Calculated properties

compound; method; remark; E_m of the Cu–vacancy complex on Al sites, ∥ [1-10] [eV]; E_m of the Cu–vacancy complex on Al sites, ∥ [11-3] [eV]; migration energy of the Cu interstitial or interstitialcy along [1-10] [eV]
diffusion of Cu along the Σ11 (332)[1-10] symmetric tilt GB in fcc Al; r2SCAN; this method missed its lab check; 0.57; 1.02; 0.66